{"formula": "PtHg", "sg": "P4/mmm", "xc": "GGA-PBEsol", "product of λ and the phonons' mean square energy [meV²]": 15, "logarithmic mean energy of the phonons that couple [meV]": 8.5}
{"formula": "W2BaTeO9", "sg": "P21, #4", "xc": "r²SCAN", "formation energy [eV per atom]": -2.28}
{"formula": "TaLi7O6", "sg": "R3, #146", "xc": "r²SCAN", "volume [Å³ per atom]": 9.1}
{"formula": "Bi2MgNa4", "sg": "R3m, #160", "xc": "r²SCAN+rVV10", "theoretical band gap [eV]": 0.00}
{"formula": "YF3", "sg": "Cmcm, #63", "xc": "r²SCAN", "magnetic moment [μB per atom]": 0.00}
{"formula": "wurtsalt ZrZnN2", "xc": "r²SCAN", "density [g/cm³]": 6.24, "energy above competing phases [meV/atom]": -57, "cohesive energy [eV/atom]": 5.31}
{"formula": "UOI4", "sg": "I4/m, #87", "xc": "r²SCAN+D4", "formation energy [eV per atom]": -1.33}
{"formula": "NiAs-type VTe", "sg": "P63/mmc", "xc": "r²SCAN+rVV10", "formation energy [eV per atom]": -0.63}
{"formula": "TlNa2SbS4", "sg": "P-421c, #114", "xc": "r²SCAN+rVV10", "largest Brillouin figure n⁷p²/ρv [10⁻⁹ m² s/kg]": 2054.5, "change of the mean refractive index with pressure [10⁻³ per GPa]": 50.05, "largest stress-optic coefficient [per TPa]": 25.9, "largest acousto-optic figure of merit for longitudinal sound [10⁻¹⁵ s³/kg]": 94.63}
{"formula": "Sc2HfSnB", "sg": "P4/mmm", "xc": "r²SCAN", "formation energy [eV per atom]": -0.61}
{"formula": "KP4O6Cl", "sg": "P6/mmm", "xc": "rev-vdW-DF2", "formation energy [eV per atom]": -1.70}
{"formula": "δ′-Al3Li", "xc": "r²SCAN", "formation energy [eV per atom]": -0.08}
{"formula": "tetragonal Ni2BaP4", "xc": "r²SCAN+rVV10, from the Fermi surface", "mean plasma frequency [eV]": 3.64}
{"formula": "Nowotny–Juza ZnLiP", "case": "carriers: holes", "xc": "PBEsol, with the gap widened to HSE06's", "electronic permittivity with the gap widened to HSE06's": 9.0, "static permittivity with the gap widened to HSE06's": 14.6}
{"formula": "CuMn2Sr2As3", "sg": "P63/mmc, #194", "xc": "r²SCAN", "hole mass in the heaviest direction [mₑ]": 1.71, "holes' distance to the next band at their edge [eV]": 0.00, "electrons' least distance to the next band, among the states near their edge [eV]": 0.00, "holes' least distance to the next band, among the states near their edge [eV]": 0.00, "distance from the electrons' edge to the other spin's [eV]": 0.00, "distance from the holes' edge to the other spin's [eV]": 0.00}
{"formula": "ZrCoCl7", "sg": "C2/m, #12", "xc": "the Bethe-Salpeter equation (on r²SCAN's bands)", "binding energy of the lowest singlet exciton by the Bethe-Salpeter equation [eV]": 2.043, "height of the lowest singlet exciton above the lowest triplet [meV]": 594.4}